Calculated properties

monoclinic Cd<sub>4</sub>HgZnTe<sub>6</sub> in Cm, at 4 GPa
functional: GGA-PBE
unit-cell edge length a: 19.61 angstrom
b-axis length: 4.491 angstrom
cell parameter along the c axis: 9.007 angstrom
calculated density: 6.375 g/cm3
average nearest-neighbour interatomic distance: 2.723 angstrom
average distance from the Te site to its 4 nearest neighbors: 2.756 angstrom

MgZnO2 in P4/mmm, +1% uniaxial strain along [100]
functional: GGA-PBE
remark: doubtful
hole conductivity effective mass (directional harmonic mean): 0.740 m₀

GeSi2N4 in R3m
functional: GGA-PBEsol
unit-cell edge length a: 5.580 angstrom
cell parameter along the c axis: 13.74 angstrom
calculated density: 4.969 g/cm3
average nearest-neighbour interatomic distance: 1.846 angstrom

tetragonal Cd<sub>3</sub>In in I4/mmm, at 8 GPa
functional: optB88-vdW
electronic density of states near the Fermi level (within about 0.2 eV): 0.308 states/eV per atom
average v<sub>F</sub>: 14.67 10⁵ m/s